Computed values

## cubic ordered AlSb0.75As0.25 (P-43m)
DFT-HSE06 results
remark: doubtful: it includes the strain energy of another functional's geometry
E_mix (ref. AlSb and AlAs, both F-43m): 27.95 meV/atom